{"formula": "O_i near the a-HfO2/a-In2O3 interface", "case": "1.1 Å into the amorphous In2O3 from interface 2, bonded to 2 In + 1 O at charge +2, bonded to 1 Hf + 3 In at charge -2", "xc": "HSE06 hybrid DFT", "remark": "one site in one model; one charge is only metastable; the glass itself may hold the carrier; includes a wider rearrangement of the stack; the defect moves or rebonds away from this site; not converged with the cell's size; its depth differs with its charge; this method missed its lab check; includes rebonding", "ΔQ (+2/+1) [amu^½ Å]": 33.5}